Simulation summary

Sc2CuGa2 (space group P4/mbm), (100) surface, 12.9 Å film
functional: GGA-PBEsol
specific surface energy: 1.67 J/m2

trigonal GeInO$_3$(10$\bar{1}$0) surface (space group P$\bar{3}$1m), 9.2 Å thick film
functional: SevenNet-0 (machine-learned potential)
specific surface energy: 0.84 J/m2

tetragonal Cu$_5$Rh(101) surface (space group P4/mmm), 10.0 Å thick film
functional: optPBE-vdW
remark: doubtful: it includes the strain energy of another functional's geometry
specific surface energy: 1.64 J/m2

monoclinic N$_5$Sc$_6$(110) surface (space group C2/m), 13.6 Å thick film
functional: r²SCAN
specific surface energy: 2.22 J/m2

Na2ZnSiSe4 (space group I-4), (100) surface, 16.6 Å film
functional: r²SCAN
remark: doubtful: it includes the strain energy of another functional's geometry
specific surface energy: 0.30 J/m2

trigonal Hg$_2$Se$_3$Zn(11$\bar{2}$0) surface (space group P3m1), 8.4 Å thick film
functional: r²SCAN
specific surface energy: 0.20 J/m2

hexagonal CaSiZn(11$\bar{2}$0) surface (space group P6$_3$/mmc), 4.2 Å thick film
functional: SevenNet-0 (machine-learned potential)
specific surface energy: 1.00 J/m2

monoclinic Ge$_2$NiZr$_2$(010) surface (space group C2/m), 7.9 Å thick film
functional: LDA
remark: doubtful: it includes the strain energy of another functional's geometry
specific surface energy: 2.39 J/m2

RhPd4 (space group R-3m), (10-11) surface, 4.7 Å film
functional: GAM
remark: doubtful: it includes the strain energy of another functional's geometry
specific surface energy: 1.44 J/m2

orthorhombic BaNb$_2$O$_6$ (barium metaniobate) (space group Pbam), (100) slab, 9.1 Å thick film
functional: r²SCAN
specific surface energy: 0.77 J/m2

tetragonal Nb$_4$Si$_3$W(101) surface (space group I4/mcm), 9.0 Å thick film
functional: PET-OMat-S (machine-learned potential)
specific surface energy: 2.27 J/m2

orthorhombic IrRu$_3$(100) surface (space group Pmmn), 6.4 Å thick film
functional: MACE-MPA-0 (machine-learned potential)
specific surface energy: 2.70 J/m2